With hybrid DFT (HSE06), we obtain for AgGaAl2O5 [P3m1] a V/N of 10 Å3/atom.
With DFT (r2SCAN), we obtain for KAuS2 [Pbam] an E_form of -0.7 eV per atom.
With DFT (r2SCAN), we obtain for Y3Pd2Zn2Si4 [C2/m] a V/N of 18 Å3/atom.
Calculations on Cs3LaBr6 [R3] with r2SCAN0 yield a net magnetic moment μ of 0.0 μB/atom.
With DFT-PBE, we obtain for RbAlTe2 [I4/mcm] a density of 4.26 g cm⁻³, a signed distance to the hull of all other phases (positive above) of -46 meV per atom and a cohesive energy of 3.05 eV per atom.
Calculations on Ni4PdPt [P4/mmm] with DFT (r2SCAN) yield a V/N of 12 Å3/atom.
Calculations on Ba(OH)2·H2O [Pmc21] with hybrid DFT (HSE06) yield a calculated minimum vertical gap between the valence and conduction bands of 6.16 eV.
With DFT (r2SCAN), we obtain for SbAsS3 [P21/c] a V/N of 27 Å3/atom.
With r2SCAN+U, we obtain for LiMnO(PO4) [P-1] an E_form of -2.3 eV per atom.
Calculations on RbXeBr3 [P213] with r2SCAN+rVV10 yield a net magnetic moment μ of 0.0 μB/atom.
With DFT (r2SCAN), we obtain for NaGeB3 [Cm] an E_form of -0.1 eV per atom.
With DFT (r2SCAN), we obtain for BaLa2O4 [R-3m] a density of 6.37 g cm⁻³, a signed distance to the hull of all other phases (positive above) of 15 meV per atom and a cohesive energy of 6.45 eV per atom.
With DFT (r2SCAN), we obtain for Rb3Ag3As2 [R-3m] a density of 5.03 g cm⁻³, a signed distance to the hull of all other phases (positive above) of -53 meV per atom and a cohesive energy of 2.51 eV per atom.
Calculations on Mg2U2N5 [Cmmm] with DFT-PBE yield a net magnetic moment μ of 0.1 μB/atom.
Calculations on spinel tricobalt tetrasulfide with DFT-PBE yield an E_form of -0.4 eV per atom. Measurements on it find a formation enthalpy of -359.2 kJ/mol (298 K).
Calculations on Na3Li4Cu2Cl11 [P-1] (compare: mixture) with RPBE yield a RPBE equilibrium volume of 25.90 Å3/atom, a RPBE enthalpy of formation ΔHf at 0 K of -1.382 eV per atom and a maximum local magnetic moment (RPBE) of 0.50 μ_B.